First-principles data

[detailed balance with unit sticking on r²SCAN+rVV10//rev-vdW-DF2] SiF3CH3 adsorbed on Co/Si-terminated CoSi2(110) (remark: the same calculation in rev-vdW-DF2 missed its lab check on binding energies): common logarithm of the desorption rate coefficient k_des in s⁻¹ at 200 °C = 12.0, common logarithm of the desorption rate coefficient k_des in s⁻¹ at 300 °C = 12.5, common logarithm of the desorption rate coefficient k_des in s⁻¹ at 400 °C = 12.8
[detailed balance with unit sticking on optB88-vdW//rev-vdW-DF2] SiCl2I2 on the Ni/Si-terminated NiSi(010) surface (b < a < c setting) (remark: the same calculation in rev-vdW-DF2 missed its lab check on binding energies): common logarithm of the desorption rate coefficient k_des in s⁻¹ at 200 °C = 7.9, common logarithm of the desorption rate coefficient k_des in s⁻¹ at 300 °C = 9.3, common logarithm of the desorption rate coefficient k_des in s⁻¹ at 400 °C = 10.3
[detailed balance with unit sticking on r²SCAN+rVV10//rev-vdW-DF2] cyclo[CH(SiI3)CHCHCHCH] adsorbed on Si/Ti-terminated C54-TiSi2(131) (axes a < b < c) (remark: the same calculation in rev-vdW-DF2 missed its lab check on binding energies; some starts fell apart, so it may be short-lived): common logarithm of the desorption rate coefficient k_des in s⁻¹ at 200 °C = -4.8, common logarithm of the desorption rate coefficient k_des in s⁻¹ at 300 °C = -0.6, common logarithm of the desorption rate coefficient k_des in s⁻¹ at 400 °C = 2.3
[detailed balance with unit sticking on optB88-vdW//rev-vdW-DF2] CH3NCH2 adsorbed on Al-terminated D023-ZrAl3(110) (remark: the same calculation in rev-vdW-DF2 missed its lab check on binding energies): common logarithm of the desorption rate coefficient k_des in s⁻¹ at 200 °C = 1.2, common logarithm of the desorption rate coefficient k_des in s⁻¹ at 300 °C = 4.1, common logarithm of the desorption rate coefficient k_des in s⁻¹ at 400 °C = 6.2
[detailed balance with unit sticking on rev-vdW-DF2] atomic I adsorbed on Al/Cu-terminated θ-CuAl2(101) (remark: this method missed its lab check on binding energies): common logarithm of the desorption rate coefficient k_des in s⁻¹ at 200 °C = -16.1, common logarithm of the desorption rate coefficient k_des in s⁻¹ at 300 °C = -10.9, common logarithm of the desorption rate coefficient k_des in s⁻¹ at 400 °C = -7.2
[detailed balance with unit sticking on optB88-vdW//rev-vdW-DF2] CH3CHCH2 adsorbed on the Si/Ti termination of Ti5Si3(0001) (remark: the same calculation in rev-vdW-DF2 missed its lab check on binding energies; the program warned about an electronic state): common logarithm of the desorption rate coefficient k_des in s⁻¹ at 200 °C = -1.5, common logarithm of the desorption rate coefficient k_des in s⁻¹ at 300 °C = 1.8, common logarithm of the desorption rate coefficient k_des in s⁻¹ at 400 °C = 4.1
[detailed balance with unit sticking on rev-vdW-DF2] Ni(CH2CHCH2)2 adsorption on Ni-terminated δ-Ni2Si(100), axes ordered b < a < c (remark: this method missed its lab check on binding energies): common logarithm of the desorption rate coefficient k_des in s⁻¹ at 200 °C = -14.1, common logarithm of the desorption rate coefficient k_des in s⁻¹ at 300 °C = -8.5, common logarithm of the desorption rate coefficient k_des in s⁻¹ at 400 °C = -4.6
[detailed balance with unit sticking on rev-vdW-DF2] AlI adsorbed on Al/Cu-terminated η2-CuAl(001) (axes b < c < a) (remark: this method missed its lab check on binding energies): common logarithm of the desorption rate coefficient k_des in s⁻¹ at 200 °C = -5.6, common logarithm of the desorption rate coefficient k_des in s⁻¹ at 300 °C = -1.9, common logarithm of the desorption rate coefficient k_des in s⁻¹ at 400 °C = 0.7